Q: What does r²SCAN give for Cd on the In site (Cd_In) in cubic InAl₃P₄ (indium aluminum phosphide) (P4̄3m, no. 215) (ordered alloy)?
A: The Bader charge on Cd for defect charge state q = 0 is 0.59 e and the Bader charge on Cd for defect charge state q = -1 is 0.59 e.